DFT results

Ga3AlAsP3 (Pmm2) was studied in PET-OMat-S (machine-learned potential), where its directionally averaged lattice thermal conductivity κ$_{L}$ at 300 K equals 36.68 W/(m·K) and its directionally averaged lattice thermal conductivity at 300 K without isotope scattering equals 37.61 W/(m·K).